Simulation summary

amorphous InGaZnO4, O atom (bonded to 1 In, 1 Ga and 2 Zn; 2.98 Å from the defect) at interstitial H (charge +1; as a hydroxyl; nearest metals Ga at 2.4 Å, Zn at 2.5 Å, Zn at 2.7 Å, Zn at 2.8 Å and Ga at 2.9 Å) | LAK on r²SCAN geometries (remark: such values missed their lab check; a learned potential made the glass; includes a lasting rearrangement of the glass) | C_Q(¹⁷O) -2.74 MHz
low-cristobalite SiO2(101) with 4.9 single silanol groups per square nanometre, reaction O-H* + Ni(acac)2 → O-Ni(acac)* + Hacac (first ligand exchange), 1.63 nm² cell | r²SCAN+rVV10 (remark: this method missed its lab check on barriers; a spin crossing wasn't calculated) | effective energy barrier including the desorption step (largest climb from any state to any later state) 1.52 eV
vacant O site in amorphous Ga2O3, 180-atom sample no. 6 | HSE06 + transition-state theory with r²SCAN prefactors (remark: a learned potential made the glass; not checked against measurements; corrected for the glass's own relaxation) | lg(D / cm² s⁻¹) at 100 °C for q = +2 -24.3 | lg(D / cm² s⁻¹) at 200 °C for q = +2 -19.5 | lg(D / cm² s⁻¹) at 300 °C for q = +2 -16.4 | lg(D / cm² s⁻¹) at 400 °C for q = +2 -14.2
Al-site S at the coincidence interface of NiAl(110) on O-terminated α-quartz SiO2(0001), one solute atom per 1.74 nm², matched at 15:8 surface cells, rotated by 30°, SiO2 strained by 2.9% and 0.8% | r2SCAN (remark: this method missed its lab check; an idealized interface, with no sites tried inside the SiO2; the partner has distorted; a lower, rearranged form isn't counted; the conductor would break within itself first; the fracture surfaces are metastable; the bare oxygen-rich face may have a lower form) | change in Griffith work of interfacial separation per solute atom (Rice-Wang, negative if embrittling), solute on the NiAl fracture surface -2.28 eV | solute-induced change in the work of separation per unit area, with the solute left on the NiAl fracture surface -0.21 J/m^2